Calculated properties

A surface Hf atom (bonded to 6 O, and to O of the adsorbate; 1.6 Å below the adsorbate-free surface's top heavy atom; one of 2 alike) beside the adsorbed product of the step O-H* + Hf(OMe)4 → O-Hf(OMe)3* + MeOH on hydroxylated m-HfO$_{2}$($\bar{1}$11) with terminal and bridging OH coverages of 2.3 and 2.3 nm⁻² (surface coverage 0.76 nm⁻²) was studied in r²SCAN on r²SCAN+rVV10 geometries (remark: the product may have lower forms), where its ground-state QTAIM charge of Hf equals 2.67 e and its Bader charge on Hf in the core-hole state, including the charge of the hole equals 2.83 e.

Within vdW-DF2, CO adsorbed on bare cubic TaN(100), distorted (coverage 0.65 per nm², reacted: CNO (with N from the surface, on Ta)) (remark: the same calculation in r2SCAN+rVV10 missed its lab check; the thin slab distorts; the surface is metastable, as it has a lower form; other products may be lower) is found to have an E$_{ads}$ for reactive adsorption from the gas phase (negative if exothermic) of -1.68 eV.

the reaction NbH3(Cp)* → NbH2(Cp)* + H* on Si-terminated NbSi2(10-12) was studied in harmonic transition-state theory on r²SCAN+rVV10//rev-vdW-DF2 (remark: the same calculation in rev-vdW-DF2 missed its lab check on barriers; the surface itself rearranges), where its lg(k$_{fwd}$/s⁻¹) at 200 °C equals 10.1, its lg(k$_{fwd}$/s⁻¹) at 300 °C equals 10.7, its lg(k$_{fwd}$/s⁻¹) at 400 °C equals 11.1 and its log10 k$_{b}$ (s⁻¹ per site, unit coverages) at 300 °C equals 4.9.

Co on Si's site in diamond cubic Si [Fd-3m] (charge +1) was studied in r2SCAN meta-GGA, where its nearest-neighbor Co–Si distance (4 Si atoms) equals 2.25 angstrom and its Co–Si stretching force constant for the 4 nearest Si neighbors equals 7.4 eV/Å².

H2 adsorbed on a full inhibitor layer of butyl(dimethylamino)dimethylsilane (bound by SiMe2(nBu)(NMe2) + H* → SiC6H15* + C2H7N; 0.7 per nm²) on methylated amorphous SiO$_{2}$ as a model for SiOCH, with 2.8 Si–CH$_{3}$ nm⁻² and 1.4 OH nm⁻² (cell footprint 1.45 nm²) was studied in r²SCAN+rVV10 (remark: one patch of a glass that a learned potential made; the slab may have a lower form), where its shortest H–H distance between the molecule and the surface equals 2.97 angstrom and its net molecular charge in the adsorbed state (Bader partitioning) equals 0.00 e.

Within r²SCAN+rVV10, the reaction PH3(g) → PH2* + H* (dissociative adsorption) at the two atoms of one dimer (bare Si and bare Si) on clean 2×1-reconstructed Si(001) surface with one C atom at the nearest like surface site to which the reaction site is not bonded (cell cross-section 2.36 nm² parallel to the surface) (remark: not checked against measurements) is found to have a ΔE$_{ads}$ before reaction (negative if bound) of -1.27 eV and an overall reaction energy, from the separated reactants to the product of -2.41 eV.

Within PBEsol on HSE06 geometries, the vacancy–vacancy complex (VO–VO) in cubic yttrium sesquioxide (charge +1, spin 1/2, about C2 symmetry, nucleus: O with 4 Y at 2.18 to 2.35 Å, 5.45 Å from the atom with the most spin, mean of 2 alike) is found to have a ¹⁷O Fermi contact term of -5.48 MHz, a ¹⁷O anisotropic HFCC A$_{aniso}$ (A∥ = A$_{iso}$ + 2A_aniso) of -0.97 MHz, a ¹⁷O nuclear quadrupole coupling e²Qq/h of -0.69 MHz and a Voronoi spin population of the atom of 0.007 electrons.

Within r²SCAN on HSE06 geometries, a B monovacancy (VB) in hexagonal boron nitride (at the measured lattice, charge -1, spin 1, about D3h symmetry, nucleus: N with 2 B at 1.40 Å, with the most spin, mean of 3 alike) is found to have a C$_{Q}$(¹⁴N) of 2.02 MHz and a Voronoi spin population of the atom of 0.587 electrons.

Within r²SCAN+rVV10, HfCl$_{4}$ on clean RuAl(110) (molecular adsorption, coverage 1.00 nm⁻²) (remark: at best metastable, as a reacted form is lower in r2SCAN+rVV10) is found to have an adsorption-induced deformation energy of the surface of 0.81 eV, a deformation energy of the adsorbate of 2.77 eV, a ΔE$_{int}$ of the deformed adsorbate and slab of -6.17 eV, a non-local dispersion part of the adsorption energy of -0.70 eV, a ΔZPE of adsorption of 0.02 eV and a maximum adsorbate vibrational wavenumber (harmonic approximation) of 294 1/cm.

loss of CH$_{3}$ from gas-phase C$_{2}$H$_{5}$Br⁺ to form CH$_{2}$Br⁺ (parent molecule: bromoethane) was studied in ωB97M-V//ωB97X-D3(BJ) (remark: not checked against measurements), where its 0 K dissociation energy equals 2.28 eV.

Within PBE0-D3(BJ)/SMD//B3LYP-D4 with 12 explicit outer waters, the aqueous half-reaction [MoO3F(OH)(H2O)]²⁻ + e⁻ ⇌ [MoO2F(OH)3]³⁻ (remark: the method's mean absolute error on like measurements is 0.19 V) is found to have a standard redox potential (vs. SHE) of -0.87 V.

CoCp(CO)2 adsorbed on Co/Si-terminated CoSi(100) was studied in RPBE//rev-vdW-DF2 (remark: the same calculation in rev-vdW-DF2 missed its lab check on binding energies), where its Gibbs free energy change on adsorption (harmonic) at 200 °C and 10 Pa equals 0.63 eV, its Gibbs free energy change on adsorption (harmonic) at 300 °C and 10 Pa equals 0.92 eV and its Gibbs free energy change on adsorption (harmonic) at 400 °C and 10 Pa equals 1.20 eV.